wurtzite CdS (P63mc) | HSE06@PBE | calculated VBM–CBM gap: 2.14 eV [experimental value: band gap 2.53 eV (wurtzite, 300 K)]
MoGeSi (Cmmm), -1.2% uniaxial strain along [001] | optB88-vdW | calculated VBM–CBM gap: 0.00 eV